β-Si3N4(0001) covered with NH2 (6.0 nm⁻²) and NH (6.0 nm⁻²), band of the Si-N stretch of NH2 bonded to Hf and Si (4 modes per cell) at the reacting site after the step N-H* + HfCl4 → N-HfCl3* + HCl, 1.5 nm² supercell by DFT-PBEsol (remark: the product may have lower forms) => average bond length for the stretching mode 1.764 Å
bare Al(111) slab, F atom (in F5W; bonded to W, and to Al of the surface; one of 3 alike) of the adsorbed product of the step WF6 → WF5* + F*, surface concentration Γ = 0.91 nm⁻² by PBEsol ΔSCF on r2SCAN+rVV10 geometries (remark: not checked against measurements; the product may have lower forms) => F 1s BE shift (after adding the work function of the surface without adsorbates, reference: F attached to W in WF6 vapor) -3.78 eV
individual Pd adatom at the Zn(0001) B-step with triangular microfacets by transition-state theory on r2SCAN+rVV10 (remark: this method missed its lab check on barriers; the adatom is metastable, as it's lower once it enters or rearranges the surface; the prefactor is assumed, and may be tenfold off; only a scale, as the barrier is under 3 kT) => step-down rate per path via exchange with a step-edge atom at 25 °C 1.4e+12 s⁻¹, step-down rate per path via exchange with a step-edge atom at 100 °C 1.4e+12 s⁻¹, step-down rate per path via exchange with a step-edge atom at 250 °C 1.5e+12 s⁻¹, step-down rate per path via exchange with a step-edge atom at 400 °C 1.6e+12 s⁻¹
bixbyite scandium oxide, K_i center, minimum-energy geometry along the jump path by DFT-HSE06 (remark: a rival form or path lies close; not checked against measurements) => ΔV_rel (q = +1, E_F = E_V) 16.6 Å3, relaxation volume in charge state +1 with the Fermi level at the conduction band minimum 17.9 Å3
HF-mediated Si–O bond scission in the SiO2 model cluster Si(OH)F2-OSiH3 in water, no further explicit solvent waters, etchant at 1 M, associative pathway by LC-ωPBE-D3(BJ)/SMD//B3LYP-D4 (remark: this method missed its lab check) => Gibbs free energy barrier at 25 °C (largest rise from the reactants or any preceding minimum) 96.1 kJ/mol, common logarithm of the transition-state theory (TST) rate per bond per second in 1 molar etchant at 25 °C -4.0
thermal ALD of CuAl on Al/Cu-terminated η2-CuAl(001) (axes b < c < a) from [CuCl]3, then Al(CH3CH(CH2)CH3)3, doses: 10 Pa for 2 s then 100 Pa for 10 s, with 5 s purges by a mean-field microkinetic model on optB88-vdW//rev-vdW-DF2 (worse than guessing on published processes) (remark: this model missed its lab check; growth may be false or begin too cold, as the functionals may put it too far downhill; growth from the precursor alone may be false; saturation is unsure, as dense layers rebuild the surface; growth, off the film's composition; the co-reactant alone keeps depositing its own metal) => net areal density of Al atoms added per cycle at 100 °C 0.00 atoms/nm², net areal density of Cu atoms added per cycle at 100 °C 4.7 atoms/nm²
reaction Ti(N(CH3)2)4(g) + 7 AlH3(N(CH3)3)(g) → Al3Ti(s) + 4 AlH2(N(CH3)2)(g) + 7 N(CH3)3(g) + 13/2 H2(g) by RPBE//rev-vdW-DF2 (remark: this method missed its lab check, putting depositions too far uphill) => reaction energy (electronic) 0.33 eV, reaction Gibbs energy at 200 °C with all gaseous species at partial pressures of 1 bar -5.89 eV, reaction Gibbs energy at 300 °C with all gaseous species at partial pressures of 1 bar -7.07 eV, reaction Gibbs energy at 400 °C with all gaseous species at partial pressures of 1 bar -8.26 eV
non-crystalline Al2O3 layer over a non-crystalline InGa3Zn2O8 underlayer, interstitial H (charge +1; 0.9 Å into the amorphous InGa3Zn2O8 from the interface; nearest its centre are H at 0.0 Å, O at 1.0 Å and O at 1.9 Å) in a stack by PBEsol on HSE06 geometries (remark: atoms' shifts narrowly missed their lab check; one small model of the interface) => initial-state Ga 2p core-electron binding energy shift (ΔCEBE) induced by the defect on one atom lying 2.5 Å from its centre, the higher in value of 2 classes at that radius 0.41 eV, defect-induced initial-state Zn 2p CLS of a single atom at 2.9 Å from the centre of the defect 0.26 eV, mean defect-induced chemical shift of the oxygen 1s binding energy (initial state, 2 atoms at 2.9 Å from the defect centre) 0.20 eV, defect-induced initial-state O 1s CLS of a single atom at 3.0 Å from the centre of the defect 0.43 eV, defect-induced initial-state Ga 2p CLS of a single atom at 3.1 Å from the centre of the defect 0.15 eV, defect-induced initial-state O 1s binding-energy shift for one atom 3.2 Å from the defect center (lower-valued of 2 site types at that distance) 0.17 eV